Calculated properties

Calculations on a C atom (bonded to O and Mo, and to Si and Ni of the surface) of intact adsorbed Mo(CO)6 on clean (010)-oriented NiSi surface (Pnma convention, b shorter than a and c) (surface coverage 0.89 nm⁻²) with r2SCAN ΔSCF on r2SCAN+rVV10 geometries (remark: its lab check passed, but had no case like this; the thin slab distorts; the surface is metastable, as it has a lower form; at best metastable, as a reacted form is lower; a bond of the surface opens) yield a binding energy of the C 1s photoemission line (zero at the Fermi level, calibrated using one measured line) of 284.04 eV.

With B3LYP-D4/C-PCM, we obtain for the second transition state in the aqueous oxidation of the Si-H bond of SiH(GeH3)F-H (a cluster model of SiGe) by peracetic acid (3 further explicit waters, etchant at 1 mol/L, multistep oxidation; at this point: H-O forms, Si-H breaks, O-O breaks and H transfer) a Si–H_LG distance (LG: leaving group) of 1.580 Å and a magnitude of the imaginary frequency ν‡ of 546 cm-1.

Calculations on epitaxial Zn strained to the in-plane lattice of V(110) with DFT (PBEsol) (remark: the same calculation in r2SCAN+rVV10 missed its lab check on wetting) yield a wetting energy per atom for monolayer 1 (relative to unstrained bulk metal, negative if wetting is favorable) of -0.62 eV, a layer 2 addition energy per atom, relative to the equilibrium bulk metal of -0.10 eV, a layer 3 addition energy per atom, relative to the equilibrium bulk metal of 0.01 eV, a γ(1 ML/substrate) − γ(bare substrate), with μ_metal = E_bulk of -1.61 J m⁻², an E_b(1 ML) = (E_slab + N E_atom − E_ML/slab)/N of 2.20 eV and an energy cost per atom of placing the first monolayer in the second layer, with the substrate's top layer above it of 0.96 eV.

With optB88-vdW//r2SCAN+rVV10, we obtain for tetrakis(dimethylamido)hafnium adsorbed on a full inhibitor layer of acetylacetone (enol) (bound by Hacac → C5H7O2* + H*; 2.6 per nm²), less one molecule per cell, on clean C54-TiSi2(001) (1.57 nm² periodic slab model) (remark: not checked against measurements; the slab has a lower form) an E_ads of the molecule (negative = bound) of -2.40 eV.